[DD-PBE0 on HSE06 geometries] Si-I, Cr in an interstitial position complexed with substitutional Al, charge 0, spin 5/2, about C3v symmetry, nucleus: Cr with 9 Si at 2.50 to 2.77 Å and 1 Al at 2.51 Å, part of the defect and with the most spin (remark: not checked against measurements): nuclear quadrupole coupling e²qQ/h of ⁵³Cr = 1.95 MHz
[HSE06 hybrid DFT] α-quartz SiO2 [P3221], Cr on Si's site, charge -2, spin 2, about C2 symmetry, nucleus: Cr with 4 O at 1.97 to 1.98 Å, part of the defect and with the most spin (remark: not checked against measurements): nuclear quadrupole coupling e²qQ/h of ⁵³Cr = 9.06 MHz, EFG asymmetry (Vxx − Vyy)/Vzz = 0.61
[PBEsol on HSE06 geometries] beta-Si3N4, Cr incorporated on the Si sublattice, charge -1, spin 3/2, about Cs symmetry, nucleus: Cr with 4 N at 1.89 to 1.91 Å, part of the defect and with the most spin (remark: not checked against measurements; the sign means little, as η is near 1): nuclear quadrupole coupling e²qQ/h of ⁵³Cr = 33.6 MHz